Ni2CuIn (Fm-3m) was studied in PBEsol (remark: without LO-TO splitting), where its highest Γ-point phonon frequency equals 236 cm⁻¹.
Tl2PdHgCl6 (C2/m) (+4.5% shear strain between [001] and [010]) was studied in PBEsol (remark: without LO-TO splitting), where its highest Γ-point phonon frequency equals 352 cm⁻¹.
Ta2W2Cu (C2/m) (on the lattice of Ta2W2Mo) was studied in PBEsol (remark: without LO-TO splitting), where its highest Γ-point phonon frequency equals 181 cm⁻¹.
Co4ZrTaSi4 (Cmmm) (biaxially strained by +1.6% in the (001) plane, cell otherwise fixed) was studied in PET-MAD-S 1.6 (machine-learned potential) (remark: without LO-TO splitting), where its highest Γ-point phonon frequency equals 520 cm⁻¹.